compound & symmetry & case & method & remark & result \\
\hline
(110) HP3-silicon disulfide surface & - & 12.0 Å thick layer & PBE & - & E_vac − E_CBM 4.30 eV \\
(100) orthorhombic PtZrSi2 surface & Pmn21, no. 31 & 6.1 Å thick layer & MACE-MPA-0 (machine-learned potential) & - & surface energy γ 1.22 J m-2 \\
beta-copper(I) tetraiodomercurate(II) & - & (101) surface, 10.8 Å thick layer & r²SCAN & - & average distance from each atom to its closest neighbor 2.579 Å; separation of the film's two opposite outermost atomic planes 9.998 Å; minimum interatomic distance 2.513 Å \\
(100) monoclinic Al6Co2RhRu3 surface & P2/m, no. 10 & 12.4 Å thick layer & PBEsol & - & average distance from each atom to its closest neighbor 2.502 Å; separation of the film's two opposite outermost atomic planes 10.50 Å; minimum interatomic distance 2.442 Å \\
tetragonal ordered Hf0.5Zr0.5C & P4/mmm, no. 123 & - & RPBE & - & electronic density of states near the Fermi level (within about 0.4 eV) 0.153 states/eV per atom \\
trigonal ordered Si1.5Ge0.5C & P3m1, no. 156 & Sb dopant on a Ge site (Sb_Ge), 1 in every 4 substituted & PBE+D3(BJ) & - & electronic density of states near the Fermi level (within about 0.4 eV) 0.177 states/eV per atom \\
AlB2-type NbB2 & P6/mmm & (10-11) surface, 16.6 Å film & LDA & doubtful: it includes the strain energy of another functional's geometry & surface energy γ 2.25 J m-2 \\
rhombohedral TlScSe2 & R-3m, no. 166 & - & PET-MAD-S 1.6 (machine-learned potential) & - & atomic volume 26.2 A^3/atom \\
Pt2GeSi & - & (100) film, about 7 Å thick (on the ordered crystal's own axes) & PBE & - & calculated electronic band gap 0.00 eV \\
monoclinic Al3Ga2InN6 & Cm, no. 8 & neutral Al vacancy defect (Vac_Al) (site 3 of 3), 36-atom host supercell & PBE & - & total spin moment per cell 3 Bohr magnetons; maximum atom-resolved spin moment 0.450 Bohr magnetons \\
Si2SnGe & P31m & - & PBEsol & - & enthalpy of formation 0.08 eV atom⁻¹ \\
CoPd & P-6m2 & (11-20) surface, 9.3 Å film & PET-OMat-S (machine-learned potential) & - & surface energy γ 1.69 J m-2 \\